crystal & space group & case & theory & remark & result \\
\hline
FeOCl & Pmmn, orthorhombic & sheet, 3L & optB88-vdW & not the ground state & DOS within ~0.2 eV of E$_{F}$ 0.854 states/eV per atom; spin polarisation near the Fermi level -47.06 %; highest spin moment of any atom 3.829 μ_B \\
TaGa$_{3}$ & - & (100) film, thickness ~10 Å, Al replacing the outermost Ga atoms & revPBE & - & DOS within ~0.2 eV of E$_{F}$ 0.405 states/eV per atom \\
CoCu$_{2}$ & I4/mmm, tetragonal & - & DFT (PBE) & - & DOS within ~0.2 eV of E$_{F}$ 0.790 states/eV per atom; mean magnitude of the group velocity on the Fermi surface 3.685 10⁵ m/s; spin polarisation near the Fermi level -62.25 %; highest spin moment of any atom 1.690 μ_B \\
alpha-TiCl$_{3}$ & - & - & PBE+D3(BJ) & - & DOS within ~0.2 eV of E$_{F}$ 0.666 states/eV per atom; spin polarisation near the Fermi level 99.98 %; highest spin moment of any atom 0.834 μ_B \\
Pt$_{3}$Se$_{4}$Te$_{2}$ & P3m1, trigonal & sheet, 1 ML & PBE+D3(BJ) & doubtful & DOS within ~0.2 eV of E$_{F}$ 0.244 states/eV per atom \\
(010)-oriented CoCuAl$_{2}$ surface & Pmc2$_{1}$, orthorhombic & 5.1 Å thin film & DFT (PBE) & - & DOS within ~0.2 eV of E$_{F}$ 0.756 states/eV per atom \\
Cu & - & (111) film, thickness ~10 Å, Pd replacing the outermost Cu atoms & DFT (PBEsol) & - & DOS within ~0.2 eV of E$_{F}$ 0.401 states/eV per atom \\
MgSnN$_{2}$ & P$\bar{6}$m2, hexagonal & - & DFT-LDA & doubtful & DOS within ~0.2 eV of E$_{F}$ 0.057 states/eV per atom \\